Calculated properties

We ran DFT-LDA on an atomically thin sheet of germanium(II) selenide (GeSe) and found that its cell length a is 3.717 Å, its cell parameter along the b axis is 10.09 Å, its average nearest-neighbour interatomic distance is 2.535 Å, its thickness between the outermost atoms is 2.884 Å, its minimum first-shell coordination distance d_min of Se is 2.535 Å and its maximum first-shell bond length around selenium is 2.588 Å. We ran DFT (PBEsol) on ordered W0.5Mo0.5N [No. 194] and found that its cell length a is 2.829 Å, its c is 11.41 Å, its ρ_calc is 12.92 g/cm³, its average nearest-neighbour interatomic distance is 2.157 Å, its minimum first-shell coordination distance d_min of W is 2.194 Å and its maximum first-shell bond length around tungsten is 2.194 Å. We ran DFT (PBEsol) on lanthanum nickel gallium arsenide (La2Ni2GaAs) [No. 44] and found that its cell length a is 4.088 Å, its cell parameter along the b axis is 4.122 Å, its c is 14.50 Å, its ρ_calc is 7.339 g/cm³ and its average nearest-neighbour interatomic distance is 2.628 Å. We ran DFT (PBEsol) on Fe4O3F5 [No. 63] (remark: not the ground state) and found that its cell length a is 7.140 Å, its cell parameter along the b axis is 6.436 Å, its c is 11.42 Å, its ρ_calc is 4.636 g/cm³ and its average nearest-neighbour interatomic distance is 1.939 Å. We ran DFT (PBEsol) on tungsten aluminum nitride (W4AlN5) [No. 87] (3 GPa) and found that its cell length a is 6.789 Å, its c is 4.196 Å, its ρ_calc is 14.29 g/cm³ and its average nearest-neighbour interatomic distance is 2.045 Å. When cobalt nickel silicide (Co3NiSi8) [No. 65] is calculated with DFT-LDA, the cell length a is 7.501 Å, the cell parameter along the b axis is 10.59 Å, the c is 3.739 Å, the ρ_calc is 5.146 g/cm³, the average nearest-neighbour interatomic distance is 2.283 Å and the minimum first-shell coordination distance d_min of Co is 2.278 Å. When ordered In0.5Ga0.5As0.5Sb0.5 [No. 25] (uniaxial strain ∥ [010]: -2.25%) is calculated with DFT (PBEsol), the cell length a is 4.290 Å, the cell parameter along the b axis is 4.233 Å, the c is 6.187 Å, the ρ_calc is 5.635 g/cm³, the average nearest-neighbour interatomic distance is 2.573 Å and the minimum first-shell coordination distance d_min of In is 2.630 Å. We ran DFT (PBE) on AgInAsCl [No. 24] (biaxial ε_∥ = -1%, (001) plane) and found that its cell length a is 6.212 Å, its cell parameter along the b axis is 6.645 Å, its c is 11.43 Å, its ρ_calc is 4.689 g/cm³, its average nearest-neighbour interatomic distance is 2.593 Å and its minimum first-shell coordination distance d_min of Ag is 2.536 Å.